1. cubic yttrium oxide (Ia-3), hafnium–hydrogen complex (Hf<sub>Y</sub>–H<sub>i</sub>), charge +1, spin 1/2, on the Y site with 6 O at a mean 2.28 Å, about C1 symmetry, nucleus: Y with 6 O at 2.26 to 2.33 Å and 1 H at 2.41 Å, 2.41 Å from the atom with the most spin: DD-PBE0 on HSE06 geometries (remark: this charge is never the stable one; the isotropic part lacks core polarization) A<sub>iso</sub>(⁸⁹Y) 9.00 MHz, Y-89 axial HFCC b (A∥ = a<sub>iso</sub> + 2b) -0.18 MHz